PET-OMat-S+D3(BJ) (machine-learned potential) run on monoclinic Ga6PAs4Sb (Pm, monoclinic), neutral gallium-site vacancy (next to 2 As, 1 P and 1 Sb), 24-atom cell, chemical potentials of the pure elements finished: formation enthalpy = 2.6 eV
MACE-MPA-0 (machine-learned potential) run on orthorhombic Ti4GaC2 (Cmcm, orthorhombic), neutral titanium-site vacancy (14-fold site), 42-atom cell, chemical potentials of the pure elements finished: formation enthalpy = 3.5 eV
r²SCAN+D3(BJ) run on triclinic Sb6Se4Te5 (P-1, triclinic), neutral selenium-site vacancy (6-fold site), 30-atom cell, chemical potentials of the pure elements finished: formation enthalpy = 1.7 eV
LDA run on orthorhombic Sn2Si2CGe3 (Cmm2, orthorhombic), neutral carbon-site vacancy (next to 4 Sn), 32-atom cell, chemical potentials of the pure elements finished: formation enthalpy = -1.2 eV
SOGGA11 run on rhombohedral SrRhZnIn (R3m, rhombohedral), neutral indium antisite on the rhodium site, 32-atom cell, chemical potentials of the pure elements (remark: doubtful: it includes the strain energy of another functional's geometry) finished: formation enthalpy = 1.1 eV
GGA-PBEsol run on Hf3AuN (Pm-3m), neutral Au vacancy, 40-atom cell, from the pure elements finished: formation enthalpy = 4.6 eV
HSE run on tetragonal MgLaPtGe2 (I-4m2, tetragonal), neutral lanthanum-site vacancy, 25-atom cell, chemical potentials of the pure elements (remark: doubtful: it includes the strain energy of another functional's geometry) finished: formation enthalpy = 4.8 eV
PET-OMat-S (machine-learned potential) run on Ti3Nb3C2N4 (Pm), neutral N vacancy (next to 5 Nb and 1 Ti), 24-atom cell, from the pure elements finished: formation enthalpy = 1.7 eV
r²SCAN run on Ga7AsSb6 (Imm2), neutral As-on-Sb antisite (site 2 of 3), 28-atom cell, from the pure elements finished: formation enthalpy = -0.3 eV
GGA-PBEsol run on tetragonal ZrMoAl6 (P4/mmm, tetragonal), neutral interstitial oxygen atom, 32-atom cell, chemical potentials of the pure elements finished: formation enthalpy = -1.8 eV
HSE run on hexagonal HfTa3C2 (P63/mmc, hexagonal), neutral tantalum-site vacancy (6-fold site), 48-atom cell, chemical potentials of the pure elements (remark: doubtful: it includes the strain energy of another functional's geometry) finished: formation enthalpy = 5.5 eV
MS1 run on SnPt3SSe7 (P3m1), neutral Pt vacancy (site 1 of 3), 36-atom cell, from the pure elements (remark: doubtful: it includes the strain energy of another functional's geometry) finished: formation enthalpy = 3.3 eV